Computed values

Crystal & Case & Theory & Remark & Result \\
\hline
bare (0001) surface of α-Al2O3 & surface Al atom (bonded to 3 O, and to F of the adsorbate; 0.5 Å above the adsorbate-free surface's top heavy atom; one of 2 alike) beside reacted SiF2 (split into Si (on O) and 2 × F (on Al)), adsorbed at an areal density of 0.73/nm² & r2SCAN ΔSCF on r2SCAN+rVV10 geometries & its lab check passed, but had no case like this; its calibration, in a metal, may not carry over; other products may be lower & Al 2p3/2 BE (vs. E_vac of the adsorbate-free surface, one-point calibration to experiment) 78.28 eV \\
clean (110) surface of RuAl & surface Al atom (bonded to 6 Ru and 4 Al, and to Al of the adsorbate; 0.1 Å below the adsorbate-free surface's top heavy atom) beside intact adsorbed Al(NMe2)3, adsorbed at an areal density of 1.00/nm² & PBEsol ΔSCF on r2SCAN+rVV10 geometries & its lab check passed, but had no case like this; its calibration, in a metal, may not carry over & Al 2p3/2 binding energy (referenced to the Fermi level, calibrated to one measured line) 71.86 eV \\